* a regular O atom near the interface of amorphous Al2O3 on amorphous InGa3Zn2O8, 1.1 Å into the amorphous InGa3Zn2O8 from interface 1, total charge +1, reaction: O-H → H on another O, sought towards the channel's middle: r2SCAN meta-GGA (remark: one path at one site in one model; an end point may not be fully relaxed; only H's modes are counted, with one too many at the saddle; not checked against measurements) zero-point correction to the forward barrier (with hydrogen) -0.099 eV, zero-point correction to the forward barrier (with deuterium) -0.070 eV, zero-point correction to the reverse barrier (with hydrogen) -0.102 eV, zero-point correction to the reverse barrier (with deuterium) -0.072 eV, zero-point correction to the reaction energy (with hydrogen) 0.003 eV, zero-point correction to the reaction energy (with deuterium) 0.002 eV